DFT results

r²SCAN predicts that orthorhombic LaIrGa in Pnma has an imaginary dielectric function ε_2 (interband only) at 0.5 eV of 55, an imaginary dielectric function ε_2 (interband only) at 0.75 eV of 42, an imaginary dielectric function ε_2 (interband only) at 1 eV of 41, an imaginary dielectric function ε_2 (interband only) at 1.25 eV of 34, an imaginary dielectric function ε_2 (interband only) at 1.5 eV of 27 and an imaginary dielectric function ε_2 (interband only) at 2 eV of 18.

r²SCAN predicts that rhombohedral AgAuSn6 in R-3 has an imaginary dielectric function ε_2 (interband only) at 3 eV of 8.9 and an imaginary dielectric function ε_2 (interband only) at 5 eV of 2.7.

r²SCAN gives tetragonal Ba2CuZn4Ga3 in P-4m2 an imaginary dielectric function ε_2 (interband only) at 3 eV of 13 and an imaginary dielectric function ε_2 (interband only) at 5 eV of 5.0.

r2SCAN+rVV10 gives hexagonal SrPdBi in P-6m2 an imaginary dielectric function ε_2 (interband only) at 0.5 eV of 6.2, an imaginary dielectric function ε_2 (interband only) at 0.75 eV of 22, an imaginary dielectric function ε_2 (interband only) at 1 eV of 13, an imaginary dielectric function ε_2 (interband only) at 1.25 eV of 1.6, an imaginary dielectric function ε_2 (interband only) at 1.5 eV of 0.38 and an imaginary dielectric function ε_2 (interband only) at 2 eV of 3.4.

r²SCAN gives HfNi5Ge in P4/mmm an imaginary dielectric function ε_2 (interband only) at 0.5 eV of 15, an imaginary dielectric function ε_2 (interband only) at 0.75 eV of 20, an imaginary dielectric function ε_2 (interband only) at 1 eV of 26, an imaginary dielectric function ε_2 (interband only) at 1.25 eV of 37, an imaginary dielectric function ε_2 (interband only) at 1.5 eV of 47 and an imaginary dielectric function ε_2 (interband only) at 2 eV of 33.

r²SCAN predicts that monoclinic Ca2Rh3As2 in C2/m has an imaginary dielectric function ε_2 (interband only) at 0.5 eV of 60, an imaginary dielectric function ε_2 (interband only) at 0.75 eV of 45, an imaginary dielectric function ε_2 (interband only) at 1 eV of 27, an imaginary dielectric function ε_2 (interband only) at 1.25 eV of 21, an imaginary dielectric function ε_2 (interband only) at 1.5 eV of 20 and an imaginary dielectric function ε_2 (interband only) at 2 eV of 13.

r²SCAN gives monoclinic Y6SnP3S2 in C2/m an imaginary dielectric function ε_2 (interband only) at 0.5 eV of 18, an imaginary dielectric function ε_2 (interband only) at 0.75 eV of 8.9, an imaginary dielectric function ε_2 (interband only) at 1 eV of 7.4, an imaginary dielectric function ε_2 (interband only) at 1.25 eV of 8.2, an imaginary dielectric function ε_2 (interband only) at 1.5 eV of 8.2 and an imaginary dielectric function ε_2 (interband only) at 2 eV of 5.8.

r²SCAN predicts that Ta5Sb in Cmmm has an imaginary dielectric function ε_2 (interband only) at 3 eV of 16 and an imaginary dielectric function ε_2 (interband only) at 5 eV of 15.